Simulation summary

When In5TlS6 [P2_1/m] is calculated with AMSET without the carriers' screening of phonons (r²SCAN's bands fitted to HSE06's, with spin-orbit coupling), the n-type carrier mobility at 900 K computed with AMSET is 5 cm²/Vs, the (S²σ)_max (n-type, T = 900 K, AMSET) is 3.9 μW/(cm K²), the S (AMSET, ne = 10¹⁹ cm⁻³, T = 900 K) is -402 μV K⁻¹, the peak n-type ZT at 900 K with an assumed lattice thermal conductivity is 0.27, the AMSET-calculated n-type mobility at 900 K along the axis with the second-highest mobility is 4 cm²/Vs and the polar optical phonon scattering rate of electrons in the pure crystal at 900 K is 504.1 per ps.
When NbNd2KO6 [P2_1/c] is calculated with HSE06 hybrid DFT (remark: 4f levels left out), the calculated direct gap Eg^dir is 5.24 eV.
When GdVO4 [I41/amd] is calculated with r²SCAN+U, the minimum optical vibrational frequency is 88 cm⁻¹.
When TiCaN2 [P4/nmm] is calculated with DD-r²SCANH, the DD-r2SCANH minimum direct gap minus fundamental gap is 0.00 eV.
When Zn2SiSe4 [I-42m] (temperature: 600, carriers: holes, doping: 19) is calculated with r²SCAN's bands with HSE06's correction to the gap (with spin-orbit coupling), the bandgap calculated with spin–orbit coupling (SOC) is 3.21 eV.
We ran r²SCAN+rVV10 on MoHfP [P-62m] and found that its density ρ is 10.91 g/cm3, its ΔE vs. competing phases is -89 meV per atom, its E_coh is 6.47 eV/atom and its DOS at EF is 0.33 per eV per atom.
We ran r²SCAN+rVV10 on Ru6Nb2B [Fm-3m] and found that its magnetization M is 0.00 μB/atom.
We ran r2SCAN meta-GGA on Ti2CaSrGe2O10 [P2_1] and found that its V/N is 12.4 Å³/atom.